First-principles data

Crystal	Space group	System	Functional	Remark	Formation enthalpy [eV per atom]	measured
MgZnO2	P3m1	-	MACE-MPA-0 (machine-learned potential)	-	-2.16	-
TiTaO4	R-3m	-	PBE	-	-2.64	-
Co$_{12}$TaMo$_3$	#166	-	LDA	-	-0.18	-
ordered WS$_{1.5}$Se$_{0.5}$	-	nanosheet	r2SCAN	doubtful: it includes the strain energy of another functional's geometry	-0.82	-
Hf4ZrN5	I4/m	-	PBEsol	-	-1.98	-
ordered GaP$_{0.25}$As$_{0.75}$	#121	-	LDA	-	-0.33	-
AlTiAs$_2$	#115	-	SevenNet-l3i5 (machine-learned potential)	-	-0.40	-
ordered Mg$_{0.5}$Zn$_{0.5}$S$_{0.5}$Se$_{0.5}$	#25	-	PET-OMat-S (machine-learned potential)	-	-1.03	-
PdPtCoMn	#47	-	PBEsol	-	-0.11	-
GdZn₂Ge	Pnma	-	PBE+U	-	-0.34	-
Mn2Ag4GaSi	R-3m	-	SCAN	doubtful: it includes the strain energy of another functional's geometry	0.11	-
SnMoZr$_2$Te$_8$	#10	-	MACE-MPA-0 (machine-learned potential)	doubtful: it relaxed to a cell whose proportions differ from the given one's by over 8%	-0.49	-
SnSi2O6	C222	-	PBE+D3	doubtful: it includes the strain energy of another functional's geometry	-2.24	-
ScGe$_2$SbSe$_5$	#156	-	rVV10	-	-0.64	-
NiPtSi$_2$	#31	-	PET-OMat-S (machine-learned potential)	-	-0.55	-
AlIn$_4$N$_3$Sb$_2$	#160	-	revPBE	-	-0.07	-
ZrSiO4	F-43m	-	LDA	-	-3.18	ZrSiO4 (zircon, I41/amd): formation enthalpy = -2023.8 kJ/mol (298 K)
ordered Cd$_{0.75}$Zn$_{0.25}$S	#8	-	LDA	-	-0.72	-
NbCu5	R-3c	-	MACE-MPA-0 (machine-learned potential)	-	0.15	-
VHfO$_4$	#115	-	r2SCAN	-	-3.10	-
Pt$_2$SnTe$_6$	#164	-	r2SCAN+rVV10	doubtful: it includes the strain energy of another functional's geometry	-0.34	-
SnMn	#123	-	PBE	-	0.25	-
ordered TiSi$_{0.5}$Ge$_{0.5}$	#47	-	TPSS	doubtful: it includes the strain energy of another functional's geometry	-0.55	-
InPbNH$_2$	#187	-	PBE	doubtful: it includes the strain energy of another functional's geometry	0.52	-
Hf$_2$CSi	#44	-	LDA	doubtful: it includes the strain energy of another functional's geometry	-0.36	-
Ti$_2$LaNaO$_6$	#121	-	r2SCAN	-	-3.37	-
ZrSnTe4	-	sheet	revPBE	-	-0.49	-
ordered Hf$_{0.5}$Zr$_{0.25}$Ti$_{0.25}$N	#8	-	PET-OMat-S (machine-learned potential)	-	-1.79	-
ordered Sn$_{0.4}$Ge$_{0.2}$Si$_{0.4}$	#160	-	PET-MAD-S 1.6 (machine-learned potential)	-	0.13	-
Al$_3$Sb$_2$Bi	#119	-	LDA	-	-0.08	-
GaTlCo$_4$Fe$_2$	#166	-	PET-OMat-S (machine-learned potential)	-	0.08	-
Pt$_7$Gd$_3$B$_2$	#166	-	PBE+U	-	-0.89	-